Calculated properties

| formula | symmetry | method | magnetic moment [μB/atom] |
|---|---|---|---|
| Mn3IrGe | P213 | r²SCAN | 0.70 |
| Co3Ni6Pt | P21/m, no. 11 | r²SCAN | 1.08 |